{"formula": "H₂S/r-GeO₂(110) (clean)", "case": "coverage 0.93 per nm², reacted: split into SH (on Ge) and H (on O), 1 S-H bond opened", "xc": "ωB97M-V//r2SCAN+rVV10", "remark": "not checked against measurements; depends on the slab's thickness", "E_ads for reactive adsorption from the gas phase (negative if exothermic) [eV]": -1.56}
{"formula": "adsorption structure of Cr(CO)₆ on unterminated cubic TaN(100), distorted", "case": "coverage 0.65 per nm², reacted: 4 of its O on 1 Ta, 3 of its C on 1 Ta, its Cr on 1 Ta, rearranged, and in the adsorbate 1 C-C bond formed, and in the surface 1 Ta-N bond formed", "xc": "r2SCAN+rVV10", "remark": "this method missed its lab check; the thin slab distorts; the surface is metastable, as it has a lower form; other products may be lower", "E_ads for reactive adsorption from the gas phase (negative if exothermic) [eV]": -3.78}
{"formula": "acetylacetone (enol) adsorbed on hydroxylated monoclinic HfO2(-111), with 2.3 terminal OH and 2.3 bridging OH per nm²", "case": "coverage 0.76 per nm², reacted: split into C5H7O2 (on Hf) and H (on O), 1 O-H bond opened", "xc": "r2SCAN+rVV10", "remark": "not checked against measurements; other products may be lower", "E_ads for reactive adsorption from the gas phase (negative if exothermic) [eV]": -2.06}
{"formula": "acetic acid adsorbed on Si0.5Ge0.5(100), with OH on each dimer's Si and H on its Ge, on alternate sides of the row", "case": "coverage 0.82 per nm², reacted: 1 of its O on 1 Si, 1 of its C on 1 Ge, inserted into a surface bond, and in the surface 1 Ge-Si bond opened", "xc": "ωB97M-V//r2SCAN+rVV10", "remark": "not checked against measurements; one random arrangement of the alloy; other products may be lower", "E_ads for reactive adsorption from the gas phase (negative if exothermic) [eV]": -1.22}
{"formula": "NH3 adsorbed on zinc-blende ZnS(110), with one H2S for each top Zn, a third of them split into SH and H", "case": "coverage 0.82 per nm², reacted: NH4 (with H from the surface, unbound)", "xc": "RPBE-D3//r2SCAN+rVV10", "remark": "not checked against measurements; the surface is metastable, as it has a lower form; other products may be lower", "E_ads for reactive adsorption from the gas phase (negative if exothermic) [eV]": -0.77}
{"formula": "BCl₃/r-SnO₂(110) (clean)", "case": "coverage 0.78 per nm², reacted: split into BCl2 (on O and Sn) and Cl (on Sn), 1 B-Cl bond opened", "xc": "ωB97M-V//r2SCAN+rVV10", "remark": "not checked against measurements; depends on the slab's thickness; other products may be lower", "E_ads for reactive adsorption from the gas phase (negative if exothermic) [eV]": -3.35}
{"formula": "MeSO3H adsorbed on amorphous Si3N4 with 4.3 NH2 and 4.3 NH per nm²", "case": "coverage 0.86 per nm², reacted: split into CH3SO3 (on Si) and H (on N), 1 O-H bond opened", "xc": "HSE06-D3//r2SCAN+rVV10", "remark": "not checked against measurements; one small patch, and a learned potential made the glass; the surface is metastable, as it has a lower form; other products may be lower", "E_ads for reactive adsorption from the gas phase (negative if exothermic) [eV]": -1.93}
{"formula": "HfCp2Cl2 adsorbed on hydroxylated monoclinic ZrO2(-111), with 4.5 bridging OH per nm²", "case": "coverage 0.75 per nm², reacted: split into HfC10H10Cl (on O) and Cl (on Zr), 1 Hf-Cl bond opened", "xc": "rev-vdW-DF2//r2SCAN+rVV10", "remark": "not checked against measurements; other products may be lower", "E_ads for reactive adsorption from the gas phase (negative if exothermic) [eV]": -1.63}
{"formula": "MoOCl₄ adsorbed on the clean, buckled-dimer Si(100)-p(2×2) surface", "case": "coverage 0.85 per nm², reacted: split into MoOCl2 (on Si) and 2 × Cl (on Si), 2 Mo-Cl bonds opened", "xc": "ωB97M-V//r2SCAN+rVV10", "remark": "the same calculation in r2SCAN+rVV10 missed its lab check; other products may be lower", "E_ads for reactive adsorption from the gas phase (negative if exothermic) [eV]": -6.32}
{"formula": "CO₂ on amorphous InGaZnO₄ with 6.9 OH/nm²", "case": "coverage 0.86 per nm², reacted: CHO3 (with OH from the surface, on In and Zn)", "xc": "rev-vdW-DF2//r2SCAN+rVV10", "remark": "not checked against measurements; one small patch, and a learned potential made the glass; the surface is metastable, as it has a lower form; other products may be lower", "E_ads for reactive adsorption from the gas phase (negative if exothermic) [eV]": -0.72}
{"formula": "HF adsorbed on bare bixbyite Y2O3(111)", "case": "coverage 0.52 per nm², reacted: split into F (on Y) and H (on O), 1 F-H bond opened", "xc": "rev-vdW-DF2//r2SCAN+rVV10", "remark": "not checked against measurements", "E_ads for reactive adsorption from the gas phase (negative if exothermic) [eV]": -2.82}
{"formula": "HI adsorbed on hydroxylated α-Al2O3(0001), with 15.3 bridging OH per nm²", "case": "coverage 0.73 per nm², reacted: split into I (unbound) and H (on O), 1 I-H bond opened", "xc": "rev-vdW-DF2//r2SCAN+rVV10", "remark": "not checked against measurements; other products may be lower", "E_ads for reactive adsorption from the gas phase (negative if exothermic) [eV]": -1.12}
{"formula": "EtSH adsorbed on bare hexagonal La2O3(0001)", "case": "coverage 0.83 per nm², reacted: split into C2H5S (on La) and H (on O), 1 S-H bond opened", "xc": "r2SCAN+rVV10", "remark": "not checked against measurements; other products may be lower", "E_ads for reactive adsorption from the gas phase (negative if exothermic) [eV]": -1.29}
{"formula": "InMe3 adsorbed on bare Co(0001)", "case": "coverage 1.19 per nm², reacted: split into InCH3 (on Co) and 2 × CH3 (on Co), 2 In-C bonds opened", "xc": "rev-vdW-DF2", "remark": "the same calculation in r2SCAN+rVV10 missed its lab check", "E_ads for reactive adsorption from the gas phase (negative if exothermic) [eV]": -2.92}
{"formula": "TaCl5 adsorbed on bare NiSi(010), in the setting Pnma, whose b is the shortest axis", "case": "coverage 0.89 per nm², reacted: split into TaCl3 (on Ni and Si) and 2 × Cl (on Si), 2 Ta-Cl bonds opened", "xc": "vdW-DF2", "remark": "not checked against measurements; the thin slab distorts; the surface is metastable, as it has a lower form; other products may be lower", "E_ads for reactive adsorption from the gas phase (negative if exothermic) [eV]": -1.48}
{"formula": "GeCl₂ on clean Cu(111)", "case": "coverage 1.14 per nm², reacted: split into Ge (on Cu) and 2 × Cl (on Cu), 2 Ge-Cl bonds opened", "xc": "vdW-DF2", "remark": "the same calculation in r2SCAN+rVV10 missed its lab check; other products may be lower", "E_ads for reactive adsorption from the gas phase (negative if exothermic) [eV]": -1.05}
{"formula": "HBr adsorbed on bare RuAl(110)", "case": "coverage 1.00 per nm², reacted: split into Br (on Al and Ru) and H (on Ru), 1 Br-H bond opened", "xc": "RPBE", "remark": "the same calculation in r2SCAN+rVV10 missed its lab check; other products may be lower", "E_ads for reactive adsorption from the gas phase (negative if exothermic) [eV]": -1.86}
{"formula": "SiCl₄/(2×1)-O/Mo(110) with half a monolayer of threefold-site O", "case": "coverage 0.89 per nm², reacted: split into SiCl3 (on O) and Cl (on Mo), 1 Si-Cl bond opened", "xc": "rev-vdW-DF2", "remark": "not checked against measurements; other products may be lower", "E_ads for reactive adsorption from the gas phase (negative if exothermic) [eV]": -1.75}
{"formula": "Si₂H₆ over Ru(0001) partly covered by a (2×2) O adlayer of one-quarter monolayer in hcp threefold hollows", "case": "coverage 0.99 per nm², reacted: split into 2 × SiH2 (on O and Ru) and 2 × H (on Ru), 2 Si-H and 1 Si-Si bonds opened", "xc": "vdW-DF2", "remark": "not checked against measurements", "E_ads for reactive adsorption from the gas phase (negative if exothermic) [eV]": -3.12}
{"formula": "atomic O adsorbed on α-cristobalite SiO2(101) with 4.9 Cl per nm²", "case": "coverage 0.61 per nm², reacted: OCl (with Cl from the surface, on Si)", "xc": "rev-vdW-DF2//r2SCAN+rVV10", "remark": "not checked against measurements; other products may be lower", "E_ads for reactive adsorption from the gas phase (negative if exothermic) [eV]": -3.06}
{"formula": "Hf(OEt)4 adsorbed on 4H-SiC(0001), with one OH on each top Si atom", "case": "coverage 0.56 per nm², reacted: HfC8H21O4 (with H from the surface, on O)", "xc": "rev-vdW-DF2//r2SCAN+rVV10", "remark": "not checked against measurements; an idealized termination; counts from the monomer, though the vapour can be largely dimers; other products may be lower", "E_ads for reactive adsorption from the gas phase (negative if exothermic) [eV]": -1.58}
{"formula": "Hf(OEt)4 adsorbed on TiN(111), with a full layer of O in the places of the next N", "case": "coverage 0.68 per nm², reacted: split into HfC6H15O3 (on O) and C2H5O (on Ti), 1 Hf-O bond opened", "xc": "rev-vdW-DF2", "remark": "not checked against measurements; an idealized termination; counts from the monomer, though the vapour can be largely dimers; other products may be lower", "E_ads for reactive adsorption from the gas phase (negative if exothermic) [eV]": -2.48}
{"formula": "AlMe2Cl adsorbed on bare β-Ga2O3(010)", "case": "coverage 0.73 per nm², reacted: split into AlCH3Cl (on Ga and O) and CH3 (on Ga), 1 Al-C bond opened", "xc": "ωB97M-V//r2SCAN+rVV10", "remark": "not checked against measurements; counts from the monomer, though the vapour can be largely dimers; the surface is metastable, as it has a lower form; other products may be lower", "E_ads for reactive adsorption from the gas phase (negative if exothermic) [eV]": -5.17}
{"formula": "HBr/r-TiO₂(110) (clean)", "case": "coverage 0.87 per nm², reacted: split into Br (on Ti) and H (on O), 1 Br-H bond opened", "xc": "rev-vdW-DF2//r2SCAN+rVV10", "remark": "not checked against measurements; depends on the slab's thickness", "E_ads for reactive adsorption from the gas phase (negative if exothermic) [eV]": -1.38}